optB88-vdW run on tetragonal Ag2GaBSe4 [I-4, tetragonal] (remark: doubtful: it includes the strain energy of another functional's geometry) finished: formation energy from the elements = -0.23 eV atom⁻¹
LAK run on hexagonal SrNi2Cu3 [P6/mmm, hexagonal] finished: formation energy from the elements = 0.03 eV atom⁻¹
r2SCAN+SOC run on TiCu4Al3 [P4/mmm] finished: formation energy from the elements = -0.27 eV atom⁻¹
PET-OMAD-S (machine-learned potential) run on tetragonal CaAgAs [I4/mmm, tetragonal] finished: formation energy from the elements = -0.66 eV atom⁻¹